Compound  Symmetry  System  Functional  Energy of substitution [eV]
CrCuAl intermetallic  P4/nmm, No. 129  Ga atom occupying an Al lattice site (GaAl), sublattice concentration 1/8  DFT (PBEsol)  0.28